First-principles data

## BN (space group F-43m), C on B's site, neutral, 1 unpaired electron
PBEsol results
on-site spring constant k_min of carbon in the most compliant direction: 19.7 eV/Å²
on-site IFC of C (intermediate axis): 44.1 eV/Å²
largest eigenvalue of the on-site force-constant matrix of C: 44.1 eV/Å²

## wurtzite AlN, substitutional carbon on the aluminum site, charge -1, C relaxed off the site
HSE06 results
on-site spring constant k_min of carbon in the most compliant direction: 19.8 eV/Å²
on-site IFC of C (intermediate axis): 21.6 eV/Å²
largest eigenvalue of the on-site force-constant matrix of C: 23.4 eV/Å²